Calculated properties

crystal, symmetry, case, theory, remark, result
ScSe2, P-1, "sheet, 1 layer", HSE06+BSE, -, binding energy of the lowest direct exciton 1.165 eV; energy of the lowest bright exciton 1.771 eV
hexagonal LiO, P-6m2, "(11-20) face, 7.8 Å thick film", r²SCAN, -, surface energy 1.07 J/m²
rhombohedral NaCrSe2, R3m, "(11-20) face, 7.4 Å thick film", HSE06, -, electron affinity 4.01 eV
orthorhombic Pb2O3, Pnma, "(001) face, 8.8 Å thick film", HISS, -, electron affinity 3.78 eV
triclinic In2PbCl2Br2, P-1, "gallium-for-lead substitution, site fraction 1/5", HSE06, -, calculated widest gap near the Fermi level 1.154 eV; calculated gap between filled and empty levels 0.000 eV
SrGeN2, P21/c, -, r²SCAN, doubtful, hole mass (harmonic mean over directions) 1.933 m_e
monoclinic Ge2N2O, Cm, "selenium-for-germanium substitution, site fraction 1/12", rev-vdW-DF2, doubtful: it includes the strain energy of another functional's geometry, substitution energy 4.44 eV
cubic Cs2NpBr6, Fm-3m, "potassium-for-cesium substitution, site fraction 1/8", HLE17, "doubtful: the cells may be in different spin or electronic states, so their differences needn't come from the stated change", calculated widest gap near the Fermi level 1.192 eV; calculated gap between filled and empty levels 1.192 eV
Ti2NbAl3, Cmmm, "neutral Ti vacancy, 36-atom cell", HSE06, -, density of states within about 0.4 eV of the Fermi level 0.528 states/eV per atom
trigonal RuTlTeO6, P312, -, mBEEF, -, density of states within about 0.4 eV of the Fermi level 0.276 states/eV per atom; spin polarisation near the Fermi level -38.09 %; largest spin moment on one atom 1.225 μB
rhombohedral Zn2CrAl3O8, R-3m, "neutral chromium antisite on the zinc site, cell size N_atoms = 28", SCAN+rVV10, -, net spin moment of the cell 10 μB; largest spin moment on one atom 3.623 μB
orthorhombic Tl2SnTe5, Fmmm, "neutral tellurium antisite on the thallium site (next to 12 Te and 2 Tl), 32-atom supercell, referenced to the pure elements", HSE06, doubtful: it includes the strain energy of another functional's geometry, defect formation energy 2.17 eV